Calculated properties

[DFT-PBEsol] beta-BaCu2S2, +2% (001) biaxial strain: out-of-plane strain ε⊥ for the (001) orientation = -1.673 %
[DFT-PBEsol] Ruddlesden-Popper Sr2TiO4 in I4/mmm, -1% biaxial strain in the (001) plane: out-of-plane strain ε⊥ for the (001) orientation = 0.682 %
[DFT-PBEsol] Zn2STe in P-4m2, +3.6% (001) biaxial strain: out-of-plane strain ε⊥ for the (001) orientation = -4.430 %
[DFT-PBEsol] chalcopyrite NaPN2, +4.5% (001) biaxial strain: out-of-plane strain ε⊥ for the (001) orientation = -4.951 %
[DFT-PBEsol] Sr2ZnN2 in I4/mmm, +2.25% (001) biaxial strain: out-of-plane strain ε⊥ for the (001) orientation = -0.857 %
[DFT-r2SCAN] SnSi3 in P-4m2, +0.75% biaxial strain in the (001) plane: out-of-plane strain ε⊥ for the (001) orientation = -0.588 %
[DFT-r2SCAN] HfSiC2 in P-4m2, +2% (001) biaxial strain: out-of-plane strain ε⊥ for the (001) orientation = -1.792 %
[DFT-PBEsol] Mg3ZnO4 in I4/mmm, +3.6% biaxial strain in the (001) plane: out-of-plane strain ε⊥ for the (001) orientation = -2.536 %
[DFT-PBEsol] InAlSb2 in P-4m2, -2.25% (001) biaxial strain: out-of-plane strain ε⊥ for the (001) orientation = 2.367 %
[DFT-r2SCAN] Ge2SiC in P-4m2, +3% (001) biaxial strain: out-of-plane strain ε⊥ for the (001) orientation = -1.856 %
[DFT-PBEsol] Ga3NP2 in I-4m2, -0.75% (001) biaxial strain (remark: doubtful): out-of-plane strain ε⊥ for the (001) orientation = 0.789 %
[DFT-PBEsol] β-Sn in I41/amd, +3% biaxial strain in the (001) plane: out-of-plane strain ε⊥ for the (001) orientation = -1.745 %
[DFT-PBEsol] zinc-blende ZnS in F-43m, -1.5% biaxial strain in the (001) plane (remark: doubtful): out-of-plane strain ε⊥ for the (001) orientation = 1.818 %
[DFT-PBEsol] CdZnS2 in P-4m2, -1.2% (001) biaxial strain: out-of-plane strain ε⊥ for the (001) orientation = 1.544 %
[DFT-PBEsol] Hf2Pd in I4/mmm, -0.5% (001) biaxial strain: out-of-plane strain ε⊥ for the (001) orientation = 0.692 %
[DFT-PBEsol] CdAs2 in I4_122, -2.4% (001) biaxial strain: out-of-plane strain ε⊥ for the (001) orientation = 2.179 %